When Fd-3m YRh2(110) on Amm2 La4O4Se3(110) is calculated with r²SCAN+rVV10 (remark: this method failed a lab check: work of separation), the work of separation is 2.50 J/m².
When a fcc Ac (100)/defect chalcopyrite ZnAl$_2$Se$_4$ (100) Schottky contact is calculated with r²SCAN+rVV10 with HSE06 band edges (remark: this method failed a lab check: a barrier's change between two metals on one substrate), the electron barrier is 0.86 eV and the hole barrier is 2.37 eV.
We ran r²SCAN with HSE06's opening on a-SiO$_2$/largely crystalline HfO$_2$ with a mixed LiO_x–PrO_x layer (75% Li, 25% Pr) (remark: a learned potential made the glass; 4f levels left out) and found that its computed slab gap is 4.968 eV.
When the HfZn$_2$/3C-SiC (110) interface is calculated with r2SCAN, the interface energy is 1.74 J/m².
When the α-CdP$_2$ (010)/tetragonal ZnP$_2$ (001) heterojunction is calculated with r²SCAN+rVV10 with HSE06 band edges, the valence offset (film less substrate) is 0.86 eV and the conduction offset (film less substrate) is 0.85 eV.
When largely disordered Sr$_3$Be on top of a-HfO$_2$, with 7 O/nm² at the interface is calculated with r²SCAN with HSE06 band edges (remark: a learned potential made the glass; doubtful), the hole barrier is 4.661 eV.
We ran r²SCAN+rVV10 with HSE06 band edges on the X$_1$-La$_2$SiO$_5$ (010)/orthorhombic GeS (100) heterojunction and found that its valence offset (film less substrate) is -2.42 eV and its conduction offset (film less substrate) is 2.13 eV.
We ran r2SCAN on PtSi(110)/Si(111) interface with Se substituted for Si (0.65 × 10¹⁴ atoms per square centimeter) (remark: an idealized interface; this method failed its lab check) and found that its segregation energy (from the interior of Si) is -1.88 eV, its segregation energy (from the interior of PtSi) is -2.42 eV and its shift of the electron barrier (doped less clean) is -0.06 eV.
When a Si$_{0.65625}$Ge$_{0.21875}$Sn$_{0.125}$/Ge heterostructure, strained to Si$_{0.5}$Ge$_{0.5}$ (110) is calculated with HSE06+SOC, the electron barrier from the first layer into the second is 0.294 eV, the hole barrier from the first layer into the second is -0.369 eV, the computed first layer's gap is 0.623 eV and the computed second layer's gap is 0.548 eV.
We ran HSE06+SOC on an AlAs$_{1-x}$Sb$_x$ (x = 0.75)/Al$_x$Ga$_{1-x}$Sb (x = 0.5625) heterostructure, strained to GaSb (001) and found that its electron barrier from the first layer into the second is 0.155 eV, its hole barrier from the first layer into the second is -0.303 eV, its computed first layer's gap is 1.380 eV and its computed second layer's gap is 1.232 eV.
We ran r2SCAN on the PdCu$_3$/ZnO (0001) interface and found that its interface energy is 1.28 J/m².
We ran HSE06+SOC on an In$_x$Ga$_{1-x}$N (x = 0.25)/In$_{0.1875}$Al$_{0.3125}$Ga$_{0.5}$N heterostructure, strained to In$_{0.25}$Ga$_{0.75}$N (0001) and found that its electron barrier from the first layer into the second is 0.467 eV, its computed first layer's gap is 2.259 eV and its computed second layer's gap is 2.954 eV.